Ba2LaCu5S6 (space group #12), N_{S} (3-fold site), sublattice concentration 1/12
functional: DFT-PBEsol
remark: doubtful: it relaxed to a cell whose proportions differ from the given one's by over 8%
energy of substitution: 2.80 eV